First-principles data

According to PBE, Hf$_6$O$_9$N$_2$ in P1 has a computed band gap E$_g$ of 3.78 eV. According to HSE06, TiP$_2$Se$_3$S$_3$ in P$\bar{3}$ has a computed band gap E$_g$ of 1.98 eV. According to PBE0, MgB$_2$O$_4$ in P2$_1$/c has a computed band gap E$_g$ of 7.35 eV. At the PBE level, ErSCl in Pmmn (remark: 4f levels left out) shows a computed band gap E$_g$ of 2.99 eV. According to HSE06, Al$_3$Cu$_2$SbTe$_4$ in I$\bar{4}$m2 has a computed band gap E$_g$ of 1.49 eV. According to r²SCAN+rVV10, Bi2Sn5As2Te5 in R-3m has a computed band gap E$_g$ of 0.00 eV. At the r²SCAN+rVV10 level, ThNa$_3$Cl$_6$F in P6$_3$mc shows a computed band gap E$_g$ of 4.24 eV. At the DD-r²SCANH with spin-orbit coupling level, Au$_3$Cs$_3$As$_2$ in R$\bar{3}$m shows a computed band gap E$_g$ of 2.08 eV. At the HSE06 level, FeNaF$_4$ in Cmc2$_1$ shows a computed band gap E$_g$ of 5.21 eV. At the HSE06 level, RuSb$_2$Te in P$\bar{1}$ shows a computed band gap E$_g$ of 0.56 eV. In the lab, RuSb2Te (skutterudite, Im-3) shows a band gap of 1.2 eV. According to HSE06 with spin-orbit coupling, BiSrCs in Pnma has a computed band gap E$_g$ of 1.16 eV. According to HSE06, TlY2AsSe2 in R-3m, #166 has a computed band gap E$_g$ of 0.41 eV. At the HSE06 level, Li$_4$Sb$_2$S$_5$ in C2/m shows a computed band gap E$_g$ of 0.70 eV. According to HSE06 with spin-orbit coupling, Bi$_2$CaTe$_4$ in R$\bar{3}$m has a computed band gap E$_g$ of 0.00 eV. According to r²SCAN+rVV10, AgSnF6 in P-1 has a computed band gap E$_g$ of 0.98 eV. According to r²SCAN0, AcK$_3$Br$_6$ in C2/m has a computed band gap E$_g$ of 6.46 eV. According to r²SCAN+U+rVV10, MnRb$_2$Cl$_5$ in P4/mmm has a computed band gap E$_g$ of 1.18 eV. According to HSE06, BeMgO$_2$ in Pna2$_1$ has a computed band gap E$_g$ of 6.58 eV. At the r2SCAN level, AgTe3 in Im-3m shows a computed band gap E$_g$ of 0.00 eV. Experimentally, AgTe3 (phase not stated) has a band gap of 0 eV (a metal, no gap). According to HSEsol, CdKSb in P$\bar{6}$m2 has a computed band gap E$_g$ of 0.61 eV. According to HSE06, BiAu$_2$Pm in Fm$\bar{3}$m (remark: 4f levels left out) has a computed band gap E$_g$ of 0.00 eV. According to HSE06, AuKO in I4/mmm has a computed band gap E$_g$ of 2.77 eV. At the r2SCAN level, Zr3V2Sn3C in P63/mcm shows a computed band gap E$_g$ of 0.00 eV. At the HSE06 level, ThPbOSe$_2$ in P4/nmm shows a computed band gap E$_g$ of 1.33 eV.